DFT results

At the r2SCAN level, a Zn atom (neighbours O at 1.90, 2.07 and 2.08 Å; H at 1.57 Å; nearest metal In at 3.07 Å; 1.57 Å from the defect) at an O vacancy holding one H (charge -1; as H on metal; the missing O was bonded to 3 In and 1 Zn; nearest metals In at 2.0 Å, In at 2.0 Å, Zn at 2.3 Å, In at 2.7 Å and Zn at 3.2 Å) in amorphous indium gallium zinc oxide with an atomic ratio of In:Ga:Zn = 4:2:3 (remark: not checked against measurements; a learned potential made the glass; it may ionize in a larger cell; metals trap two of the electrons, and in HSE06 such forms are almost never as stable as charge +1; without the cell's charged background, about 0.2 eV higher per unit of positive charge; with the core hole its sign may differ) shows an initial-state zinc 1s core-electron binding energy minus its mean value in the film without defects of 0.37 eV and an initial-state ΔBE(Zn 1s) vs. the same atom without the defect of 0.48 eV.
According to PBEsol ΔSCF on r²SCAN+rVV10 geometries, an O atom (bonded to C, and to Ga of the surface) of intact adsorbed CoCp(CO)2 on bare GaN(10-10) (coverage 1.01 per nm²) (remark: its lab check passed, but had no case like this) has an O 1s binding energy (referenced to the vacuum level of the adsorbate-free surface, calibrated to one measured line) of 536.89 eV.
According to HISS, interstitial H near the interface of amorphous Al2O3 on SnO(001) (5.3 Å into SnO off interface 2, relaxed to 1 O bond(s) at charge +1 and to 2 Sn bond(s) at charge -1) (remark: one site in one model; a metastable level in HSE06; the same calculation in HSE06 missed its lab check) has a (0/-1) charge transition level above the VBM of SnO of 0.17 eV.
According to r²SCAN+rVV10, the Cr monomer at an A step (square microfacet) on Pd(111) (remark: this method missed its lab check on metal adatoms; the slab's magnetism may be an artefact) has an E_ads at the step foot (vs. free atom, negative = bound) of -3.909 eV.